DFT results

formula & space group & method & result \\
\hline
ZrAsS & Immm & HSE06+D3 & mass density 6.05 g/cm^3; energy relative to competing phases -74 meV per atom \\
RhLaSb & Pnma, orthorhombic & DFT-r2SCAN & magnetization M 0.00 Bohr magnetons per atom \\
CuGeAsSe & Pca21, orthorhombic & DFT-r2SCAN & bulk modulus B 69 GPa \\
InHg2AgSe4 & I-42m, tetragonal & r2SCAN+rVV10 & mass density 6.89 g/cm^3; energy relative to competing phases 13 meV per atom; atomisation energy per atom 2.63 eV/atom \\